Computed values

1. InGaZnO₄ (amorphous, low density, 5.53 g/cm³), Zn atom (bonded to 3 O; 2.33 Å from the defect) at interstitial H (charge -1; as a hydroxyl; nearest metals Zn at 2.3 Å, In at 2.5 Å, In at 2.6 Å, In at 3.0 Å and Ga at 3.5 Å): r2SCAN meta-GGA (remark: not checked against measurements; a learned potential made the glass; metals trap two of the electrons, and in HSE06 such forms are almost never as stable as charge +1; includes a lasting rearrangement of the glass; without the cell's charged background, about 0.2 eV higher per unit of positive charge; with the core hole its sign may differ) initial-state Zn 1s binding-energy shift (relative to its element's mean in the defect-free film) 0.30 eV, initial-state Zn 1s binding-energy shift (relative to the same atom without the defect) -0.06 eV
2. neutral Ni atom interacting with a neutral In atom in vacuum, lowest state found, impact parameter b = 0, vs. E_cm: scalar-relativistic Hartree-Fock (remark: not checked against measurements) distance of closest approach (at 3 eV) 2.026 Å, distance of closest approach (at 10 eV) 1.677 Å, distance of closest approach (at 30 eV) 1.392 Å, distance of closest approach (at 100 eV) 1.106 Å, distance of closest approach (at 300 eV) 0.855 Å, distance of closest approach (at 1000 eV) 0.617 Å
3. cleavage of adsorbed SiF₂ into adsorbed SiF and one F adatom on the Si-terminated (021) face of TiSi₂ in the C49 structure (lattice constants ordered a < c < b): rev-vdW-DF2 F-Si distance in the transition state (breaking bond) 1.85 Å, magnitude of the transition state's imaginary frequency (rigid slab) 132 cm-1, net Bader charge on the adsorbate in the transition state -0.61 e, zero-point correction to the forward barrier -0.04 eV
4. an extra Ag atom in amorphous Ru50Ta50, relaxed from the largest voids, mean over sites: r2SCAN meta-GGA (remark: this method missed its lab check; a learned potential made the glass; some hops end in hardly any well; single hops understate the barrier to diffusion) barrier of the easiest single hop 1.36 eV
5. H in fcc Cu at the Σ = 11 symmetric tilt boundary, GB plane (113), rotation axis [11̄0], Γ = 1/0.85 atoms/nm²: r2SCAN meta-GGA (remark: this method missed its lab check) segregation energy from an interstitial site in bulk Cu (negative if bound) (most stable site) -0.11 eV
6. interstitial H in amorphous In-Ga-Zn-O with an In:Ga:Zn atomic ratio of 1:3:2, 168-atom model no. 3: HISS + transition-state theory with r2SCAN prefactors (remark: a learned potential made the glass; the activation energy is too high, to judge by measurements; the highest saddle's energy is only estimated) log10 of the defect's diffusivity in cm²/s (charge +1, at 100 °C) -25.6, log10 of the defect's diffusivity in cm²/s (charge +1, at 200 °C) -20.5, log10 of the defect's diffusivity in cm²/s (charge +1, at 300 °C) -17.1, log10 of the defect's diffusivity in cm²/s (charge +1, at 400 °C) -14.8
7. HfBr₄ adsorbed on hydroxylated m-HfO₂(1̄11), 2.3 terminal + 2.3 bridging OH nm⁻², adsorbed without dissociation, 0.76/nm²: r2SCAN+rVV10 (remark: not checked against measurements; at best metastable, as a reacted form is lower in r2SCAN+rVV10; a bond of the surface opens) adsorption energy (negative if bound) -3.01 eV
8. clean (0001) surface of cobalt, surface Co atom (bonded to 9 Co, and to 2 F of the adsorbate; 0.1 Å above the adsorbate-free surface's top heavy atom) beside reacted ClF3 (split into Cl (on Co) and 3 × F (on Co)), adsorption density 1.19 nm⁻²: PBEsol ΔSCF on r2SCAN+rVV10 geometries (remark: its lab check passed, but had no case like this; its calibration, in a metal, may not carry over; other products may be lower; about the mean of a spin-split line) core-level Co 2p3/2 binding energy (from the Fermi level, calibrated to one measured line) 778.20 eV
9. Mo(CH3NCH2)(N(CH3)2)3 adsorbed on Mo(111): rev-vdW-DF2 (remark: some starts fell apart, so it may be short-lived) net Bader charge on the adsorbate -1.24 e, work function change on adsorption (one adsorbate per 1.55 nm²) -0.77 eV, highest harmonic wavenumber of the adsorbate 3094 cm-1
10. NH₂/NH-terminated β-Si₃N₄(0001) (6.0 and 6.0 nm⁻², respectively), reaction N-SiH2(NEt2)* + H → N-SiH(NEt2)* + H2 (hydrogen abstraction by a radical; following N-H* + SiH2(NEt2)2 → N-SiH2(NEt2)* + HNEt2; the grafted Si is bonded to one NH of the surface), simulation cell of area 1.50 nm²: r2SCAN+rVV10 change in the cell's outward dipole (after the step, with any gaseous product gone, from the surface before the step) 0.00 e Å
11. electron-impact cracking of WF₄Cl gas to WF₄⁺ + Cl + 2e⁻: CCSD(T)//ωB97X-D3(BJ) (remark: not checked against measurements) thermochemical threshold energy at 0 K 12.22 eV
12. amorphous In₂O₃ (a-In₂O₃), In atom (bonded to 6 O; 2.62 Å from the defect) at an O vacancy holding two H (charge +2; as one H on metal and a hydroxyl; the missing O was bonded to 4 In; nearest metals In at 2.0 Å, In at 2.3 Å, In at 2.4 Å, In at 3.0 Å and In at 3.7 Å): HSE06 on r2SCAN geometries (remark: such values missed their lab check, which had only other elements; a learned potential made the glass) quadrupole coupling C_Q of ¹¹⁵In -199 MHz
13. formation of [Ge(C₆H₄O₂)(OH)₂(H₂O)] and H₂O from [Ge(OH)₄] and C₆H₆O₂ in aqueous solution, ligand, in any protonation state: catecholate: r2SCAN-D4/SMD//B3LYP-D4 with 12 explicit outer waters (remark: not checked against measurements, and ωB97M-V/SMD's mean absolute error on binding constants is 1.8 log units) log10 of the equilibrium constant at 25 °C 0.7
14. Ga-doped rutile TiO₂ with 2 Ga replacing Ti and 1 O vacancy per 12 formula units, lowest arrangement found, stress-free, space group Pmm2, the ideal rutile cell's axes a ≤ b, single domain at 0 K and fixed strain: DFT-LDA (remark: the same calculation in r2SCAN+rVV10 missed its lab check; the cell is polar, so this may be a frozen ferroelectric's response; undoped rutile TiO2 comes out much too soft) permittivity between fields of ±1 MV/cm (along c) 215, polarization induced by 1 MV/cm (along c) 18.94 μC/cm², energy density stored at 1 MV/cm (along c) 7.47 J/cm³
15. amorphous In-Ga oxide (In:Ga = 1:1), O atom (bonded to 4 In at 2.16 to 2.25 Å), defect-free, quenched sample 3: r2SCAN with semicore states (remark: such values missed their lab check; a learned potential made the glass) quadrupole coupling C_Q of ¹⁷O 3.85 MHz
16. the reaction O2* → 2 O* on Si-terminated NbSi2(10-12): harmonic transition-state theory on optB88-vdW//rev-vdW-DF2 (remark: the same calculation in rev-vdW-DF2 missed its lab check on barriers; the surface itself rearranges; it probably has a faster way to split; no saddle, as the path falls straight to the products) log10 of the backward rate constant in s⁻¹ (300 °C, per site at unit coverages) -32.6
17. a-SiO₂ (4.1 OH/nm²), reaction O-H* + WF6 → O-WF5* + HF at a full inhibitor layer of acetic acid (bound by AcOH + OH* → C2H3O2* + H2O; 3.4 per nm²), 1.45 nm² surface unit cell, gas-phase pressure of 10 Pa: transition-state theory on ωB97M-V//r2SCAN+rVV10 (remark: not checked against measurements; one patch of a glass that a learned potential made; the slab has a lower form; with estimated vibrations) log10 of the net rate per site in s⁻¹, ignoring competing reactions (250 °C) -16.1, log10 of the net rate per site in s⁻¹, ignoring competing reactions (400 °C) -12.7, log10 of the net rate per site in s⁻¹, ignoring competing reactions (550 °C) -10.6
18. gaseous (1,5-cyclooctadiene)(ethylcyclopentadienyl)iridium (Ir(EtCp)(cod)), C atom (bonded to H, 2 C and Ir; C-C 1.44 to 1.53 Å, C-Ir 2.11 Å; one of 4 alike), isolated-molecule calculation: PBEsol ΔSCF on r2SCAN+rVV10 geometries (remark: its lab check passed, but lacked some of these elements) core-level C 1s binding energy (from the vacuum level, calibrated to one measured line) 289.46 eV, core-level C 1s binding-energy shift (relative to C bonded to 4 H in gaseous CH4) -1.38 eV
19. transition state in the aqueous oxidation of the Si-Si bond of Si(OH)3-SiH2BH3⁻ (a cluster model of boron-doped silicon) by peracetic acid, 3 further explicit waters, etchant at 1 mol/L, one-step oxidation; at this point: 2 Si-O bonds form, Si-Si breaks, O-O breaks and 2 H transfers: ωB97M-V/SMD//B3LYP-D4 Si-Si Wiberg bond order (bond to the leaving group) 0.75, intrinsic atomic orbital charge on the central Si 1.52 e, intrinsic atomic orbital charge on the leaving Si 0.29 e, Si-O Wiberg bond order (forming bond) 0.26
20. the gas-phase reaction CdMe2 + NH3 → CdMe(NH2) + CH4: r2SCAN-D4//PBE0-D3(BJ) (remark: not checked against measurements) reaction enthalpy at 298 K -23.5 kJ/mol
21. amorphous ternary oxide containing gallium and zinc in a mole ratio of 1 to 5, Zn atom (bonded to 4 O; 3.84 Å from the defect) (the lower in shift of 2 such) at an O vacancy holding two H (charge +2; as one H on metal and a hydroxyl; the missing O was bonded to 4 Zn; nearest metals Zn at 2.1 Å, Zn at 2.2 Å, Zn at 2.3 Å, Zn at 2.8 Å and Zn at 3.7 Å): r2SCAN meta-GGA (remark: not checked against measurements; a learned potential made the glass; without the cell's charged background, about 0.2 eV higher per unit of positive charge; with the core hole its sign may differ) initial-state Zn 1s binding-energy shift (relative to its element's mean in the defect-free film) -0.33 eV, initial-state Zn 1s binding-energy shift (relative to the same atom without the defect) 0.20 eV
22. an O vacancy near the interface of amorphous Al2O3 on amorphous In3GaZn2O8, 5.1 Å into the amorphous Al2O3 from interface 2, total charge 0, reaction: the O vacancy + H2 → 2 H on its cations: r2SCAN+rVV10 + transition-state theory with a kT/h prefactor (remark: one path at one site in one model; not checked against measurements) log10 of the zero-point-corrected forward rate per second (at 125 °C) 1.9, log10 of the zero-point-corrected forward rate per second (at 400 °C) 6.6, log10 of the zero-point-corrected reverse rate per second (at 125 °C) -5.6, log10 of the zero-point-corrected reverse rate per second (at 400 °C) 2.2
23. Sb substituting for Si at the coincidence interface of Si-terminated CoSi2(111) with N-terminated WC-type TaN(0001), one solute atom per 0.86 nm², matched at 7:12 surface cells, rotated by 10.9°, TaN strained by -2.2% and -2.2%: RPBE (remark: the same calculation in r2SCAN missed its lab check; an idealized interface, with no sites tried inside the TaN; a lower structure may exist; the clean interface may be only metastable; the conductor would break within itself first; the fracture surfaces are metastable) Rice-Wang change in the work of separation per solute atom (negative if embrittling) (solute on the TaN fracture surface) -0.38 eV
24. unsupported (100) thin film of brookite-phase TiO₂ with 6 cation layers, Miller indices referred to a 9.2 × 5.4 × 5.1 Å cell, 1 HCl adsorbed per 28 Å² surface cell on each side: r2SCAN+rVV10 (remark: not checked against measurements; sensitive to the arrangement of H) magnitude of the difference between its faces' vacuum levels 0.01 eV, change in ionisation energy from the bare film (from the bulk band edge, mean of both faces) 0.47 eV
25. the aqueous oxidation of the Si-Ge bond of Si(GeH3)(OH)2-GeH3 (a cluster model of SiGe) by H2O2 with HCl, 3 further explicit waters, etchant at 1 mol/L, its parts already together, multistep oxidation: ωB97M-V/SMD//B3LYP-D4 (remark: this method missed its lab check) electronic energy of the reactant complex relative to the separated reactants -49.8 kJ/mol, electronic energy of the first transition state relative to the separated reactants (Si-O forms and H transfer) 2.3 kJ/mol, electronic energy of the intermediate relative to the separated reactants (adduct) -13.1 kJ/mol, electronic energy of the second transition state relative to the separated reactants (Ge-O forms, Si-Ge breaks, O-O breaks and H transfer) 41.2 kJ/mol, electronic energy of the product complex relative to the separated reactants -529.9 kJ/mol
26. [NiCl₄(H₂O)₂]²⁻(aq), octahedral, S = 1: ωB97M-V/SMD//B3LYP-D4 with no outer waters (remark: a species may have a lower form) intrinsic atomic orbital charge on Ni 1.26 e, mean intrinsic atomic orbital charge per Cl ligand -0.82 e, mean intrinsic atomic orbital charge per water ligand 0.00 e, intrinsic atomic orbital charge on the most positive H 0.407 e, spin population on Ni 1.75
27. the gas-phase dissociative ionization e⁻ + SnH3Et → SnH2Et + H⁺ + 2 e⁻: ωB97M-V//ωB97X-D3(BJ) (remark: not checked against measurements) thermochemical threshold energy at 0 K 16.67 eV
28. c-[C(CHC)CCHCHCCH(O)]* → CCHCHCC(CHC)CHO* on Ru(101̄5): RPBE//rev-vdW-DF2 activation barrier from the adsorbed reactant 0.78 eV
29. freestanding (110)-oriented monoclinic ZrO₂ (P21/c) thin film with a thickness of 8 cation layers, under -3% biaxial strain, clean surfaces: r2SCAN+rVV10 (remark: not checked against measurements) spacing between cation layers 1 and 2 (counted from the surface, mean of both faces) 1.368 Å, spacing between cation layers 2 and 3 (counted from the surface, mean of both faces) 2.256 Å, spacing between cation layers 3 and 4 (counted from the surface, mean of both faces) 1.524 Å, spacing between cation layers 4 and 5 (counted from the surface, mean of both faces) 2.161 Å
30. Ga-doped Ge (Fd-3m, 3.12 at.% substitutional Ga, 1.4×10²¹ cm⁻³), neutral dopants arranged periodically, fixed undoped r2SCAN cell, without spin-orbit interaction, E_c evaluated at L: r2SCAN meta-GGA (remark: not checked against measurements) Fermi level below the valence band edge (undoped host with as many holes in jellium) 0.492 eV
31. shorted capacitor of (0001)-oriented wurtzite-type AlN with (001)-oriented, MoO₂-terminated SrMoO₃ electrodes, 8 cation planes thick, cubic perovskite SrMoO3 strained to fit the film, single domain: LDA on r2SCAN+rVV10 geometries (remark: the same calculation in r2SCAN+rVV10 missed its lab check; an electrode reconstructed; an interface reacted; sensitive to spin; includes any change in the interface's bonding) change in the electron barrier on polarization switching (pointing away from the electrode minus toward it) 1.20 eV
32. Hf₂PbC [P6₃/mmc, hexagonal], after r2SCAN structural relaxation: PBEsol + Boltzmann transport with a constant mean free path (remark: not checked against measurements) transverse orbital magnetoresistance Δρ/ρ (averaged over three axes, with field times mean free path at 100 T nm) 1.5 %, transverse orbital magnetoresistance Δρ/ρ (averaged over three axes, with field times mean free path at 1000 T nm) 38 %, longitudinal orbital magnetoresistance Δρ/ρ (averaged over three axes, with field times mean free path at 100 T nm) 0.82 %, longitudinal orbital magnetoresistance Δρ/ρ (averaged over three axes, with field times mean free path at 1000 T nm) 12 %